Simulation summary

## YRh2Pd3 (Cmmm)
r2SCAN meta-GGA results
Re ε_r at 633 nm wavelength: -11
ε_2 at 633 nm: 22

## PtCuAuIn (I-4m2)
r2SCAN meta-GGA results
Re ε_r at 633 nm wavelength: -5.4
ε_2 at 633 nm: 11